Crystal & Symmetry & System & Theory & Remark & Result & experiment \\
\hline
SnSi2Ge3 & Cm & +2% biaxial strain in the (001) plane & PET-OMAD-S (machine-learned potential) & - & minimum optical phonon frequency ω$_{min}$ at the Γ point (imaginary modes negative) 65.97 1/cm & - \\
AlB$_{2}$N$_{2}$P & I-4m2, no. 119 & at 10 GPa & PBEsol & - & minimum optical phonon frequency ω$_{min}$ at the Γ point (imaginary modes negative) 273.4 1/cm; lattice thermal conductivity at 300 K, averaged over x, y and z 121.5 W/(m K); κ$_{L}$ perpendicular to c at 300 K 135.5 W/(m K); isotropic average of the lattice thermal conductivity tensor at 300 K in the absence of isotopic disorder 125.8 W/(m K) & - \\
Ag2ZnPbTe4 & I-42m & - & r2SCAN & - & minimum optical phonon frequency ω$_{min}$ at the Γ point (imaginary modes negative) 32.23 1/cm & - \\
CoNi$_{3}$Pd$_{2}$ & P3m1, no. 156 & on the lattice of CoNi3Cu2 & r2SCAN & - & minimum optical phonon frequency ω$_{min}$ at the Γ point (imaginary modes negative) 66.60 1/cm & - \\
CsLuSTe & R3m, no. 160 & - & PBEsol & - & minimum optical phonon frequency ω$_{min}$ at the Γ point (imaginary modes negative) 52.39 1/cm; ⟨ε$_{∞}$⟩ 6.613; long-wavelength refractive index n$_{∞}$ averaged over polarisation directions 2.571; n$_{e}$ − n$_{o}$ -0.337 & - \\
CoAlGe & P4/nmm & +2% biaxial strain in the (110) plane & PET-OMat-S (machine-learned potential) & - & minimum optical phonon frequency ω$_{min}$ at the Γ point (imaginary modes negative) 130.4 1/cm & - \\
CdTe & - & +1.6% uniaxial strain along [110] & LDA & - & minimum optical phonon frequency ω$_{min}$ at the Γ point (imaginary modes negative) 148.0 1/cm & - \\
InN$_{3}$Sc$_{2}$ & Pmmm, no. 47 & - & r2SCAN & - & minimum optical phonon frequency ω$_{min}$ at the Γ point (imaginary modes negative) 109.0 1/cm; lattice thermal conductivity at 300 K, averaged over x, y and z 13.85 W/(m K); isotropic average of the lattice thermal conductivity tensor at 300 K in the absence of isotopic disorder 13.86 W/(m K) & - \\
Al$_{4}$Ni$_{5}$Ta & P4/mmm, no. 123 & - & PBEsol & - & minimum optical phonon frequency ω$_{min}$ at the Γ point (imaginary modes negative) 79.63 1/cm & - \\
NbTaW2Si2 & Fmm2 & - & PBEsol & - & minimum optical phonon frequency ω$_{min}$ at the Γ point (imaginary modes negative) 104.9 1/cm & - \\
LiPtTi$_{4}$ & P4/mmm, no. 123 & - & PET-OMat-S (machine-learned potential) & - & minimum optical phonon frequency ω$_{min}$ at the Γ point (imaginary modes negative) 103.8 1/cm & - \\
AlGaSe$_{6}$Zn$_{3}$ & R3m, no. 160 & - & PBEsol & - & minimum optical phonon frequency ω$_{min}$ at the Γ point (imaginary modes negative) 27.63 1/cm & - \\
BeHMgSb & P3m1, no. 156 & - & r2SCAN & - & minimum optical phonon frequency ω$_{min}$ at the Γ point (imaginary modes negative) 65.05 1/cm & - \\
AgBiCd & P6$_{3}$mc, no. 186 & on the lattice of SrAgBi & r2SCAN & - & minimum optical phonon frequency ω$_{min}$ at the Γ point (imaginary modes negative) 15.48 1/cm & - \\
N$_{3}$NbVZr & P3m1, no. 156 & on the lattice of ZrTiNbN3 & PBEsol & - & minimum optical phonon frequency ω$_{min}$ at the Γ point (imaginary modes negative) 117.1 1/cm & - \\
NbB4 & P63/mmc & - & HSE06 & - & minimum optical phonon frequency ω$_{min}$ at the Γ point (imaginary modes negative) 139.5 1/cm & - \\
CdZn3STe3 & R3m & - & r2SCAN+D3(BJ)-ATM & - & minimum optical phonon frequency ω$_{min}$ at the Γ point (imaginary modes negative) 48.82 1/cm; ⟨ε$_{∞}$⟩ 7.295; long-wavelength refractive index n$_{∞}$ averaged over polarisation directions 2.701 & - \\
trigonal Rb₂LiAlF₆ & No. 164 & -2% equibiaxial strain in (112̄0) & r2SCAN & - & minimum optical phonon frequency ω$_{min}$ at the Γ point (imaginary modes negative) 61.71 1/cm & - \\
IrPtTi$_{4}$ & P4/mmm, no. 123 & - & PBEsol & - & minimum optical phonon frequency ω$_{min}$ at the Γ point (imaginary modes negative) 86.75 1/cm; phonon-limited basal-plane resistivity at 300 K 16.56 uOhm cm; phonon-limited resistivity along the c axis at 300 K 24.36 uOhm cm; electron-phonon coupling parameter 0.313; mean free path of electrons at 300 K 7.183 nm & - \\
Ba$_{2}$LaSe$_{6}$Ta & R-3, no. 148 & - & MACE-MPA-0+D3(BJ) (machine-learned potential) & - & minimum optical phonon frequency ω$_{min}$ at the Γ point (imaginary modes negative) 22.43 1/cm & - \\
Ca2GaAl & Cmcm & - & PBEsol & - & minimum optical phonon frequency ω$_{min}$ at the Γ point (imaginary modes negative) 96.92 1/cm; electron-phonon coupling parameter 0.473; mean free path of electrons at 300 K 5.183 nm & - \\
La3CuSnSe7 & P63 & -1.5% uniaxial strain along [11-20] & PET-MAD-S 1.6+D3(BJ) (machine-learned potential) & - & minimum optical phonon frequency ω$_{min}$ at the Γ point (imaginary modes negative) 19.95 1/cm & - \\
RhTi$_{2}$ & I4/mmm, no. 139 & -3.6% biaxial strain in the (001) plane, other dimensions held & PET-OMAD-S (machine-learned potential) & - & minimum optical phonon frequency ω$_{min}$ at the Γ point (imaginary modes negative) 210.6 1/cm & - \\
CoAuIn3 & P3m1 & - & MACE-MPA-0 (machine-learned potential) & - & minimum optical phonon frequency ω$_{min}$ at the Γ point (imaginary modes negative) 65.65 1/cm & - \\
AgScSiSn & Pmmm, no. 47 & - & PET-OMat-S (machine-learned potential) & - & minimum optical phonon frequency ω$_{min}$ at the Γ point (imaginary modes negative) 38.93 1/cm & - \\
Sb$_{2}$Te$_{3}$ & P2$_{1}$/m, no. 11 & - & PBEsol & - & minimum optical phonon frequency ω$_{min}$ at the Γ point (imaginary modes negative) 33.08 1/cm; lattice thermal conductivity at 300 K, averaged over x, y and z 0.997 W/(m K); isotropic average of the lattice thermal conductivity tensor at 300 K in the absence of isotopic disorder 0.999 W/(m K) & Sb2Te3 (R-3m): thermal conductivity = 0.024 W/(cm K) (298 K, lattice part) \\
1T-PdSe$_{2}$ & - & at 20 GPa & r2SCAN & - & minimum optical phonon frequency ω$_{min}$ at the Γ point (imaginary modes negative) 119.0 1/cm & - \\
CuFr$_{5}$O$_{2}$Po & P4/mmm, no. 123 & +1.5% uniaxial strain along [110] & PBEsol & - & minimum optical phonon frequency ω$_{min}$ at the Γ point (imaginary modes negative) 25.02 1/cm & - \\
BCo & Pnma, no. 62 & +3% biaxial strain in the (010) plane, other dimensions held & r2SCAN & - & minimum optical phonon frequency ω$_{min}$ at the Γ point (imaginary modes negative) 162.1 1/cm & - \\
C$_{3}$Si$_{4}$Sn$_{3}$ & R3m, no. 160 & +3% biaxial strain in the (0001) plane & r2SCAN & doubtful: the k-mesh, or the interpolation on it, may be too coarse & minimum optical phonon frequency ω$_{min}$ at the Γ point (imaginary modes negative) 43.77 1/cm & - \\
BaMgAl3 & I-4m2 & +2% uniaxial strain along [100] & HSE06 & - & minimum optical phonon frequency ω$_{min}$ at the Γ point (imaginary modes negative) 108.7 1/cm & - \\
Ni$_{2}$V$_{3}$ & I4/mmm, no. 139 & +2% uniaxial strain along [001], other dimensions held & PBEsol & - & minimum optical phonon frequency ω$_{min}$ at the Γ point (imaginary modes negative) 113.4 1/cm & - \\